First-principles data

- B1 Eu2 I1 N2 (P2₁/m, No. 11): r2SCAN meta-GGA average electron effective mass 0.47 m_e
- BaBi2S4 (Cmcm): r2SCAN+rVV10 average electron effective mass 0.31 m_e
- Bi1 Mg1 O3 (R3̄, No. 148): r2SCAN meta-GGA average electron effective mass 0.72 m_e
- Au1 I5 K2 O15 (Cmc2₁, No. 36): r2SCAN meta-GGA average electron effective mass 5.60 m_e
- ordered RbYTe₀.₅S₁.₅ (P3m1, No. 156): r2SCAN+rVV10 average electron effective mass 0.59 m_e
- Rb3Bi(AsO4)2 (P-3m1): r2SCAN meta-GGA average electron effective mass 0.47 m_e
- Rb2NaGaI4 (P2/m): r2SCAN+rVV10 average electron effective mass 0.59 m_e
- K1 Te2 Y1 (R3̄m, No. 166): r2SCAN+rVV10 average electron effective mass 0.50 m_e
- Cs3 Se6 U2 Y1 (C2/m, No. 12): r2SCAN+rVV10 average electron effective mass 0.45 m_e
- Cd1 Cs1 H6 Rh1 (P312, No. 149): r2SCAN meta-GGA average electron effective mass 1.20 m_e
- C₁₀H₁₂N₂O₇ (P1, No. 1): r2SCAN+rVV10 average electron effective mass 3.50 m_e
- K5AuF8 (I-4): r2SCAN meta-GGA average electron effective mass 8.90 m_e